First-principles data

(101) surface of α-cristobalite SiO2 with a single-silanol density of 4.9 nm⁻², W atom (in F4HO2W; bonded to 4 F and O, and to O of the surface) of the adsorbed product of the step O-WF5* + H2O2 → O-WF4(OOH)* + HF (earlier: WF6 binds at O-H and loses F as HF), coverage 0.61 × 10¹⁴ cm⁻² by r²SCAN+rVV10 (remark: the product may have lower forms) => shortest W–F bond length 1.85 Å, d_max(W–F) 1.92 Å, tungsten–oxygen bond length 1.86 Å, d(W–O_surf) 1.84 Å, perpendicular height above the outermost heavy atom of the adsorbate-free substrate 1.8 Å